First-principles data

Compound, Space group, Theory, Directionally averaged hole effective mass (harmonic mean) [m₀]
monoclinic SrMg₅O₆, "C2/m, No. 12", PBEsol, 0.879